At the DFT (r2SCAN) level, Tl2CoSnTe4 in I-42m shows a net magnetization of 0.00 μB/atom.
According to DFT (r2SCAN), Be3Cd5S7Te in Cm (uniaxial strain ε = -2% along [010]) has a computed direct band gap of 1.709 eV.
According to DFT (r2SCAN), Sc2Ti2PSb in I4mm has a theoretical density of 4.975 g cm⁻³, an average nearest-neighbor distance ⟨d_NN⟩ of 2.728 angstrom, a lattice parameter a of 3.887 angstrom, a lattice constant c of 14.96 angstrom and a P-site bond length averaged over the 9 nearest neighbours of 2.732 angstrom.
According to PET-OMAD-S (machine-learned potential), Sn3Se2Te in P-3m1 (P3m1 starting geometry) (remark: doubtful: it includes the strain energy of another functional's geometry) has a relative energy vs. the P-3m1 polymorph of -0.03 meV atom⁻¹.
At the DFT-PBEsol level, Co4Ni4N in I4/mmm (+1.2% uniaxial strain along [001]) shows a net magnetization of 0.83 μB/atom.
At the PBE0 level, HfSnSe4 in P-3m1 (+2% biaxial strain in the (0001) plane, other dimensions held) shows a computed direct band gap of 2.519 eV.
According to EAM (force field), WCu4 in R-3m (on the lattice of WPd4) has a G_H of 17.61 GPa, an E_Hill of 48.76 GPa, a stiffness matrix element C11 of 134.4 GPa, a stiffness matrix element C12 of 77.64 GPa, a stiffness matrix element C13 of 39.46 GPa and a stiffness matrix element C33 of 85.38 GPa.
According to EV93, NbHfO4 in I-4m2 has a computed bandgap energy of 0.00 eV.